{"compound": "Be1 Hg1 Se2", "space_group": "Pna21", "system": "temp. 300 K", "method": "r²SCAN", "frequency at 50% cumulative lattice thermal conductivity [cm^-1]": 23, "frequency at 90% cumulative lattice thermal conductivity [cm^-1]": 113}
{"compound": "Cs2 I6 O18 Sn1", "space_group": "R-3", "system": "temp. 300 K", "method": "r²SCAN", "frequency at 50% cumulative lattice thermal conductivity [cm^-1]": 28, "frequency at 90% cumulative lattice thermal conductivity [cm^-1]": 132}
{"compound": "Ge1 Ni1 O3", "space_group": "R-3", "system": "temp. 600 K", "method": "r2SCAN+U", "frequency at 50% cumulative lattice thermal conductivity [cm^-1]": 91, "frequency at 90% cumulative lattice thermal conductivity [cm^-1]": 228}
{"compound": "La2YScSe6", "space_group": "P21/c", "system": "at 600 K", "method": "r2SCAN+rVV10", "frequency at 50% cumulative lattice thermal conductivity [cm^-1]": 41, "frequency at 90% cumulative lattice thermal conductivity [cm^-1]": 163}
{"compound": "α-nickel molybdate", "system": "temp. 300 K", "method": "r2SCAN+U", "frequency at 50% cumulative lattice thermal conductivity [cm^-1]": 64, "frequency at 90% cumulative lattice thermal conductivity [cm^-1]": 182}
{"compound": "BaNiP2O7", "space_group": "P-1", "system": "at 600 K", "method": "r2SCAN+U", "frequency at 50% cumulative lattice thermal conductivity [cm^-1]": 52, "frequency at 90% cumulative lattice thermal conductivity [cm^-1]": 303}
{"compound": "O4 Rb4 Th1", "space_group": "C2/m", "system": "temp. 300 K", "method": "r²SCAN", "frequency at 50% cumulative lattice thermal conductivity [cm^-1]": 36, "frequency at 90% cumulative lattice thermal conductivity [cm^-1]": 149}
{"compound": "indium(III) antimonide", "system": "temp. 600 K", "method": "r2SCAN+rVV10", "frequency at 50% cumulative lattice thermal conductivity [cm^-1]": 30, "frequency at 90% cumulative lattice thermal conductivity [cm^-1]": 68}
{"compound": "radium fluoride", "space_group": "Fm-3m", "system": "temp. 300 K", "method": "r²SCAN", "frequency at 50% cumulative lattice thermal conductivity [cm^-1]": 45, "frequency at 90% cumulative lattice thermal conductivity [cm^-1]": 85}
{"compound": "Ba6 S2 Se3 Te1", "space_group": "C2/m", "system": "temp. 300 K", "method": "r2SCAN+rVV10", "frequency at 50% cumulative lattice thermal conductivity [cm^-1]": 37, "frequency at 90% cumulative lattice thermal conductivity [cm^-1]": 82}
{"compound": "La3SbO3", "space_group": "C2/m", "system": "at 600 K", "method": "r²SCAN", "frequency at 50% cumulative lattice thermal conductivity [cm^-1]": 45, "frequency at 90% cumulative lattice thermal conductivity [cm^-1]": 131}
{"compound": "Fe1 In1 O6 Te1", "space_group": "P42nm", "system": "temp. 600 K", "method": "r2SCAN+U", "frequency at 50% cumulative lattice thermal conductivity [cm^-1]": 75, "frequency at 90% cumulative lattice thermal conductivity [cm^-1]": 183}
{"compound": "Ba2 S7 Si2 Zn1", "space_group": "C2/c", "system": "temp. 600 K", "method": "r2SCAN+rVV10", "frequency at 50% cumulative lattice thermal conductivity [cm^-1]": 33, "frequency at 90% cumulative lattice thermal conductivity [cm^-1]": 94}
{"compound": "CaMg4S5", "space_group": "C2/m", "system": "at 300 K", "method": "r²SCAN", "frequency at 50% cumulative lattice thermal conductivity [cm^-1]": 105, "frequency at 90% cumulative lattice thermal conductivity [cm^-1]": 239}
{"compound": "cubic perovskite cesium calcium fluoride", "system": "temp. 300 K", "method": "r²SCAN", "frequency at 50% cumulative lattice thermal conductivity [cm^-1]": 183, "frequency at 90% cumulative lattice thermal conductivity [cm^-1]": 278}
{"compound": "Ca2 O3 V1", "space_group": "P-3m1", "system": "temp. 600 K", "method": "r2SCAN+U", "frequency at 50% cumulative lattice thermal conductivity [cm^-1]": 137, "frequency at 90% cumulative lattice thermal conductivity [cm^-1]": 272}